ordered MoS0.5SeTe0.5 [#6] was studied in SevenNet-l3i5+D3(BJ) (machine-learned potential), where its formation enthalpy equals -0.6 eV/atom.

Within PBEsol+D3(BJ), B4 magnesium selenide (-1% equibiaxial strain in (0001)) is found to have a total energy per atom referenced to zero strain of 1.201 meV atom⁻¹ and a mean biaxial stress (tension positive) of -0.745 GPa.

Ta2Ru3IrAl2 [#99] was studied in BLYP, where its theoretical band gap Eg equals 0.0 eV.

germanium dioxide [#72] (pressure: 6 GPa) was studied in PBEsol+D3(BJ), where its lowest ω_opt(Γ) (< 0 if imaginary) equals 141.0 cm-1.

NiCoS2 [P-4m2] was studied in LDA, where its formation enthalpy equals -0.6 eV/atom.

Cs2K2ZnBi2 [#166] was studied in HSE06, where its theoretical min. direct gap equals 1.150 eV.

Within vdW-DF3-opt1, 1T-titanium disulfide (+2% [11-20] uniaxial strain, lateral dimensions fixed) is found to have a DOS within ~0.2 eV of EF of 0.177 states/eV per atom, a mean Fermi velocity ⟨vF⟩ of 2.817 10⁵ m/s, a total energy per atom referenced to zero strain of 3.126 meV atom⁻¹ and a uniaxial normal stress (compression negative) of 2.726 GPa.

SrMgLaIn [#99] was studied in SCAN+rVV10, where its DOS within ~0.2 eV of EF equals 0.745 states/eV per atom and its mean Fermi velocity ⟨vF⟩ equals 3.179 10⁵ m/s.

NbPtCu4 [#216] was studied in PBEsol, where its compression modulus equals 213 GPa.

Within rev-vdW-DF2, TaZnAl2 [#123] is found to have a formation enthalpy of -0.2 eV/atom.

ZrV [P4/nmm] was studied in r2SCAN, where its DOS within ~0.2 eV of EF equals 1.008 states/eV per atom, its mean Fermi velocity ⟨vF⟩ equals 2.930 10⁵ m/s, its orientationally averaged unscreened plasma frequency equals 4.022 eV, its in-plane Drude plasma frequency equals 4.481 eV, its Drude ħω_p (c-axis component) equals 2.894 eV and its (ρλ)_avg over directions equals 11.28 10⁻¹⁶ Ω m².

Within EAM (force field), L10 AuCu (uniaxial [110] strain of -1%) is found to have a lowest ω_opt(Γ) (< 0 if imaginary) of 133.2 cm-1.